Calculated properties

* Nb3Rh7 [C2/m], (100) surface, 6.9 Å film: GGA-PBEsol electron work function 4.02 eV
* (001) Al1 Ta3 surface [Cmcm, #63], 4.7 Å thick: r2SCAN+SOC electron work function 4.78 eV
* (110) Ir1 Mn1 Mo1 Si1 surface [F-43m, #216], 4.2 Å thick: TM (remark: doubtful) electron work function 4.62 eV
* (100) Ge2 Ir2 Sr1 surface [I4/mmm, #139], 6.3 Å thick: GGA-PBEsol electron work function 3.95 eV